Simulation summary

We ran r²SCAN on RuPtIr4Si6 (space group #121) and found that its D(E) averaged from about 0.4 eV below to about 0.4 eV above EF is 0.490 states/eV per atom. When Hf7NbN8 (space group C2/m) is calculated with PBEsol, the D(E) averaged from about 0.4 eV below to about 0.4 eV above EF is 0.320 states/eV per atom. When Ti5Ge3 (space group #193) is calculated with r²SCAN, the D(E) averaged from about 0.4 eV below to about 0.4 eV above EF is 0.644 states/eV per atom. We ran TPSS on CrMoN2 (space group #156) (uniaxially strained by -3% along [1-100]) and found that its D(E) averaged from about 0.4 eV below to about 0.4 eV above EF is 0.532 states/eV per atom, its E_strained − E_unstrained is 12.48 meV atom⁻¹ and its tension-positive uniaxial stress is -14.80 GPa.